Computed values

In2GaAlS6 in #187, under an applied pressure of 4 GPa by PBE0@PBE → calculated smallest valence-to-conduction band gap at the same k-point 2.333 eV
GaBAsP in #160, -0.75% [1-100] uniaxial strain by HSE06@PBE → calculated smallest valence-to-conduction band gap at the same k-point 2.009 eV
Zn2Al2O5 in #194, biaxially strained by -3% in the (10-10) plane by HSE06@PBE → calculated smallest valence-to-conduction band gap at the same k-point 4.203 eV
TiGe in #216 by HSEsol (remark: doubtful: the step to a band edge, which was taken from another method's bands, may not hold here) → calculated smallest valence-to-conduction band gap at the same k-point 0.696 eV